Calculated properties

alpha-cristobalite SiO2 (101) surface carrying 4.9 × 10¹⁴ single silanols/cm², band of the Si-O stretch of OH bonded to Si (mixed with the bend of OH bonded to Si; motion of the slab's own bonds; 4 modes per cell) at the reacting site before the step O-H* + SiH2I2 → O-SiH2I* + HI, 1.6 nm² cell
functional: rev-vdW-DF2
remark: not checked against measurements
infrared intensity (per cell, field normal to the surface): 320 km/mol